Calculated properties

ZnTe(110) (F-43m) on top of InP(110) (F-43m) was studied in r2SCAN+rVV10 with HSE06 band edges, where its valence-band offset (ZnTe minus InP) equals 0.290 eV and its conduction-band offset (ZnTe minus InP) equals 0.942 eV.

Within r2SCAN+rVV10 with HSE06 band edges, AlGaAs₂(100) (P-4m2) [zincblende (110)] on top of Si(110) (Fd-3m), lattice match 2 is found to have a valence-band offset (AlGaAs₂ minus Si) of -0.196 eV and a conduction-band offset (AlGaAs₂ minus Si) of 0.438 eV.

Sr₂NI(0001) (R-3m) on top of Al₂O₃(0001) (R-3c) was studied in r2SCAN+rVV10 with HSE06 band edges, where its valence-band offset (Sr₂NI minus Al₂O₃) equals 0.621 eV and its conduction-band offset (Sr₂NI minus Al₂O₃) equals -4.78 eV.

Within r2SCAN+rVV10 with HSE06 band edges, Zn₂SiO₄(11-20) (R-3) on top of Cs₂O(0001) (R-3m) is found to have a valence-band offset (Zn₂SiO₄ minus Cs₂O) of -3.82 eV and a conduction-band offset (Zn₂SiO₄ minus Cs₂O) of -1.24 eV.

ZrOS(110) (P2₁3) on top of CsHgF₃(110) (Pm-3m) was studied in r2SCAN+rVV10 with HSE06 band edges, where its valence-band offset (ZrOS minus CsHgF₃) equals 1.10 eV and its conduction-band offset (ZrOS minus CsHgF₃) equals 2.25 eV.

NdCuS₂(110) (P2₁/c) on top of Ga₂AsP(100) (P-4m2) [zincblende (110)] was studied in r2SCAN+rVV10 with HSE06 band edges (remark: 4f levels left out), where its valence-band offset (NdCuS₂ minus Ga₂AsP) equals 0.00451 eV and its conduction-band offset (NdCuS₂ minus Ga₂AsP) equals 0.316 eV.

LaAlO₃(100) (Pm-3m) on top of CaMoO₄(001) (I4₁/a) was studied in r2SCAN+rVV10 with HSE06 band edges, where its valence-band offset (LaAlO₃ minus CaMoO₄) equals 1.88 eV and its conduction-band offset (LaAlO₃ minus CaMoO₄) equals 1.93 eV.

Within r2SCAN+rVV10 with HSE06 band edges, Cmc21 Bi2GeO5(100) on P63mc MgTe(11-20) is found to have a valence-band offset (Bi₂GeO₅ minus MgTe) of -1.90 eV and a conduction-band offset (Bi₂GeO₅ minus MgTe) of -1.48 eV.